DFT results

orthorhombic Si5CGe4 (space group Imm2, No. 44) by DFT (PBE) → calculated band gap 0.00 eV
SnCd3Se3Te (space group P4mm) by rVV10 → calculated band gap 0.00 eV
LiCaAlF6 (LiCAF) by PBE0@PBE → calculated band gap 10.66 eV [experimental value: band gap = 12.65 eV (Li2ZrF6 type)]
monoclinic In2GaSb3 (space group Pm, No. 6), uniaxial strain ε = -3% along [001] by PW91 → calculated band gap 0.00 eV
trigonal SnGe (space group P3m1, No. 156), (0001) in-plane biaxial strain of +1% by HSE03 → calculated band gap 0.00 eV
rhombohedral Ba2LaTaO6 (space group R-3, No. 148) by PBE0@PBE → calculated band gap 6.10 eV
Ge3HfO8 (space group Immm) by GW (G0W0 from PBE) → calculated band gap 3.49 eV
orthorhombic TaW2 (space group Fmmm, No. 69), under uniaxial strain of +2.4% in the [001] direction, other dimensions fixed by DFT (PBEsol) → calculated band gap 0.00 eV
orthorhombic tridymite (SiO2) (space group C222_1, No. 20), uniaxial strain ε = +1.5% along [100] by PBE0 → calculated band gap 7.95 eV [experimental value: unstrained SiO2 (hexagonal, P3121): band gap = 8.9 eV (direct)]
rhombohedral Y2Sc2Al3N7 (space group R-3m, No. 166), shear strain of +3.6% between the [1-100] and [0001] directions by DFT (PBE) → calculated band gap 0.34 eV
tetragonal LaCuOS (space group P4/nmm, No. 129), (110) in-plane biaxial strain of +0.5% by DFT (PBE) → calculated band gap 1.69 eV [experimental value: unstrained LaCuOS (ZrCuSiAs type, P4/nmm): band gap = 3.1 eV (direct)]
trigonal MgHgZn2S4 (space group P3m1, No. 156), (0001) biaxial strain, ε_∥ = +2.4%, ε_⊥ = 0 by PBE+D3 → calculated band gap 0.85 eV
orthorhombic NbTi2Al6 (space group C222, No. 21), constrained to the NbW2Al6 lattice by DFT (PBEsol) → calculated band gap 0.00 eV
cubic RbAlO2 (space group Fd-3m, No. 227) by HSE06@PBE → calculated band gap 5.11 eV
trigonal MgZnTe2 (space group P3m1, No. 156), (0001) in-plane biaxial strain of +1% by hybrid DFT (HSE06) → calculated band gap 2.03 eV
monoclinic SnGeTe2 (space group C2/m, No. 12), (100) in-plane biaxial strain of -0.75% by DFT (PBE) (remark: doubtful: the gap is so narrow that the bands may be crossed or inverted) → calculated band gap 0.11 eV